DFT results

crystal	symmetry	case	functional	remark	substitution energy E_sub [eV]
L12 Cu3Au	-	Sc dopant on an Au site, 1 out of 8	PBEsol	doubtful	-0.31
CoSi4	P3121	Fe substituting for Co, 1 in 6	PBEsol	-	-0.03
CuHg2GaS4	I-4	In substituting for Hg (site 1 of 2), 1 in 8	LDA	doubtful: it includes the strain energy of another functional's geometry	-0.06
CrMo2NbN4	P3m1	O dopant on a N site (next to 6 Mo), 1 out of 16	MS0	doubtful: it includes the strain energy of another functional's geometry	-0.70
MoWO4	C2/m	In dopant on a Mo site, 1 out of 6	r2SCAN-L	doubtful: it includes the strain energy of another functional's geometry	1.93
kotulskite (PdTe)	P63/mmc	Li substituting for Pd, 1 in 16	r2SCAN+SOC	doubtful: it includes the strain energy of another functional's geometry	-0.95
rock-salt HfC	-	Re dopant on a Hf site, 1 out of 16	optB88-vdW	doubtful: it includes the strain energy of another functional's geometry	3.35
Cs2Ba3Cu2Sb2S10	P-1	Sn substituting for Sb, 1 in 4	PBEsol	-	0.22
TiSn3S6Te2	P3m1	P substituting for S (site 3 of 6), 1 in 24	r2SCAN+D3(BJ)	-	1.79
chalcopyrite CdGeAs2	I-42d	Mo dopant on a Cd site, 1 out of 8	PET-MAD-S 1.6 (machine-learned potential)	-	2.38
BiLa6Se5	C2/m	Cl dopant on a Se site (site 1 of 3), 1 out of 15	HSE06	doubtful: it includes the strain energy of another functional's geometry	1.14
Ir8Cr	I4/mmm	Au dopant on an Ir site (next to 1 Cr and 11 Ir), 1 out of 24	PET-MAD-S 1.6 (machine-learned potential)	-	1.09
LiBeSb	Cmc21	Mg substituting for Li, 1 in 8	PBEsol	-	1.57
InCu7	Fm-3m	Mn dopant on a Cu site (next to 10 Cu and 2 In), 1 out of 28	PBEsol	-	0.58
In6PAs4Sb	P3m1	Pb dopant on an In site (site 4 of 6), 1 out of 18	r2SCAN+rVV10	doubtful	1.25
HgCN2	P21/c	Bi dopant on a Hg site, 1 out of 8	LDA	doubtful: it includes the strain energy of another functional's geometry	0.39